At the PBEsol+DMFT at 600 K level, NiLa2Ba2Te2O12 in #148 shows a magnetic-ion share of the DOS at whichever edge of that gap has the smaller share of 1 %.

According to r2SCAN+U+rVV10, CrCaTeO6 in #5 has a net magnetization of 0.00 μ_B/atom.

At the r2SCAN+U+rVV10 level, VMnBr6 in #148 shows a net magnetization of 0.75 μ_B/atom.

At the r2SCAN+U level, MoMnO3F3 in #1 shows a computed minimum direct energy gap of 1.38 eV.

According to r2SCAN, IrFePr2O6 in #14 has a ΔE_f of -2.45 eV atom⁻¹.

At the r2SCAN level, LiCd2 in I4/mmm shows a net magnetization of 0.00 μ_B/atom.

At the PBE level, CrPdLiF6 in #163 shows a net magnetization of 0.11 μ_B/atom.

At the PBE level, BiCs in #76 shows a net magnetization of 0.00 μ_B/atom.

According to r2SCAN+rVV10, Ba4Fe2Te4I5 in I4/m has a ΔE_f of -1.48 eV atom⁻¹.

According to HSE06, Cs3YF6 in R-3c has a computed E_g of 8.16 eV.

At the PBE level, TaHf2LaN5 in #63 shows a modulus of rigidity of 126.8 GPa and a modulus of elasticity of 318 GPa.

According to HSE06, ZnKP in #194 has a computed E_g of 1.62 eV.

According to r2SCAN+rVV10, LiGa2IBr6 in P1 has a modulus of rigidity of 4.7 GPa and a modulus of elasticity of 11.9 GPa.

At the r2SCAN level, MoCu3La4O12 in #229 shows a mass per unit volume of 7.06 g/cm³, an energy relative to the most stable decomposition products of 188 meV/atom, a cohesive energy of the solid of 5.76 eV atom⁻¹ and a DOS at the Fermi level of 0.29 per eV per atom.

At the PBE level, SnLi6 in #166 shows a mass per unit volume of 2.04 g/cm³, a cohesive energy of the solid of 2.08 eV atom⁻¹ and a DOS at the Fermi level of 0.33 per eV per atom.

At the r2SCAN level, AgBaSb2 in #139 shows a net magnetization of 0.00 μ_B/atom.